Compound & Symmetry & Case & Functional & Remark & Result \\
\hline
monoclinic HfO2 & P21/c & interstitial Co, net spin 1 μB at charge -2 and 0 μB at charge -3 & DFT (r2SCAN) & one charge is never the lowest (negative U); may be a broken-symmetry spin state; such energies were too low in their lab check & vertical optical ionization energy, electron to the conduction band, initial charge state -3 1.19 eV \\
β-gallium oxide & - & Pt-for-Ga substitution, Ga site surrounded by 6 O atoms averaging 2.00 Å away, m$_{tot}$(q = 0) = 1 μB, m$_{tot}$(q = -1) = 0 μB & DFT (r2SCAN) & one charge would lose its carrier to a band; such energies were too low in their lab check & vertical optical ionization energy, electron to the conduction band, initial charge state -1 1.12 eV \\
low quartz (silica) & - & pair made of a vacancy on the O sublattice and a S-for-O substitution, spin state with total moment 1 μB for defect charge -1 and 0 μB for defect charge -2, metastable form of the defect at charge -2 & DD-r²SCAN & the same atoms are lower as another defect; such values missed their lab check & vertical optical ionization energy, electron to the conduction band, initial charge state -2 2.91 eV; vertical PL energy, valence band hole captured by the defect at q = -2 7.67 eV \\
monoclinic zirconia & P2$_1$/c & Re-for-Zr substitution, μ$_{tot}$(q = 0) = 3 μB, μ$_{tot}$(q = -1) = 2 μB & DFT (r2SCAN) & such energies were too low in their lab check & vertical optical ionization energy, electron to the conduction band, initial charge state -1 0.95 eV \\
β-silicon nitride & - & vacancy on the N sublattice, N site surrounded by 3 Si atoms averaging 1.74 Å away, m$_{tot}$(q = -2) = 1 μB, m$_{tot}$(q = -3) = 0 μB & DD-r²SCAN & a lower electronic state was found; such values missed their lab check & vertical optical ionization energy, electron to the conduction band, initial charge state -3 1.92 eV; vertical PL energy, valence band hole captured by the defect at q = -3 5.03 eV \\